compound; space group; theory; enthalpy of formation [eV per atom]
calcium tantalum oxide (CaTa4O11); P6322; r²SCANh; -3.2
Rb2SbF5; Cmcm; hybrid DFT (HSE06); -2.7
Ca2AgGa7 intermetallic; P-4m2; DFT (r2SCAN); -0.4
ZnCu2SiTe3S; Cm; DFT (r2SCAN); -0.3
ZrRh intermetallic; Cmcm; DFT (r2SCAN); -0.9
defect chalcopyrite Ga2HgTe4; -; r²SCANh; -0.4
gallium sulfide (GaS2); P-1; hybrid DFT (HSE06); -0.6
Dy3P2Se; P-3m1; DFT (r2SCAN); -2.0
lutetium manganese selenide (Lu2MnSe4); Fd-3m; DFT (r2SCAN); -1.8
GeAs2; Pbam; r²SCAN+D4; -0.1
calcium tin oxide (Ca3Sn2O7); Cmc21; r²SCANh; -2.6
HoPdGa2; Cmcm; DFT (r2SCAN); -0.9
yttrium manganese boride (YMn2B6); Immm; DFT (r2SCAN); -0.6
ZnBeSe2; I-42d; DFT (r2SCAN); -0.9
Sc7V9O24; P1; r²SCAN+U; -3.1
zinc chromium selenide (ZnCr5Se8); C2/m; DFT (r2SCAN); -0.8